Q: What does DFT-PBEsol give for rhombohedral HgCsSb in #160?
A: The mean density of states in a window of roughly ±0.2 eV centred on E_F is 0.065 states/eV per atom, the arithmetic mean of the Voigt and Reuss shear moduli is 5.64 GPa, the VRH Young's modulus is 15.51 GPa, the C11 is 52.08 GPa, the C12 is 23.73 GPa and the C13 is 3.71 GPa.

Q: What does HSEsol give for tetragonal Pt₃YP in #99 (-1% biaxial strain parallel to (001))?
A: The mean density of states in a window of roughly ±0.2 eV centred on E_F is 0.298 states/eV per atom, the E(ε) − E(0) is 3.809 meV atom⁻¹ and the average in-plane stress (tensile positive) is -3.320 GPa.